r²SCAN gives Mg$_2$Au$_3$Bi [No. 123] a mean net atomic charge of Mg from Bader analysis of 1.63 e, a mean net atomic charge of Au from Bader analysis of -1.21 e and a mean net atomic charge of Bi from Bader analysis of 0.36 e.
r2SCAN+rVV10 predicts that FrAuUTe$_3$ [No. 63] has a mean net atomic charge of Fr from Bader analysis of 0.78 e, a mean net atomic charge of Au from Bader analysis of -0.40 e, a mean net atomic charge of U from Bader analysis of 1.78 e and a mean net atomic charge of Te from Bader analysis of -0.72 e.
r2SCAN+U gives Na2Co(AsO4)(CO3) [P21/m] a mean net atomic charge of Na from Bader analysis of 0.90 e, a mean net atomic charge of Co from Bader analysis of 1.56 e, a mean net atomic charge of C from Bader analysis of 2.38 e, a mean net atomic charge of As from Bader analysis of 2.83 e and a mean net atomic charge of O from Bader analysis of -1.22 e.
r²SCAN predicts that Y$_2$MgTiN [No. 123] has a mean net atomic charge of Y from Bader analysis of 1.28 e, a mean net atomic charge of Mg from Bader analysis of -0.46 e, a mean net atomic charge of Ti from Bader analysis of -0.06 e and a mean net atomic charge of N from Bader analysis of -2.04 e.
r2SCAN+rVV10 predicts that AgV$_2$F$_{12}$ [No. 2] has a mean net atomic charge of Ag from Bader analysis of 1.37 e, a mean net atomic charge of V from Bader analysis of 2.62 e and a mean net atomic charge of F from Bader analysis of -0.55 e.
r2SCAN+rVV10 gives K2LaCeTe4 [P2/m] a mean net atomic charge of K from Bader analysis of 0.80 e, a mean net atomic charge of La from Bader analysis of 1.76 e, a mean net atomic charge of Ce from Bader analysis of 1.72 e and a mean net atomic charge of Te from Bader analysis of -1.27 e.
r²SCAN predicts that Sc$_3$Ni$_3$In [No. 63] has a mean net atomic charge of Sc from Bader analysis of 1.48 e, a mean net atomic charge of Ni from Bader analysis of -1.31 e and a mean net atomic charge of In from Bader analysis of -0.52 e.
r²SCAN predicts that CaAgScSe$_3$ [No. 11] has a mean net atomic charge of Ag from Bader analysis of 0.11 e, a mean net atomic charge of Ca from Bader analysis of 1.53 e, a mean net atomic charge of Sc from Bader analysis of 1.80 e and a mean net atomic charge of Se from Bader analysis of -1.15 e.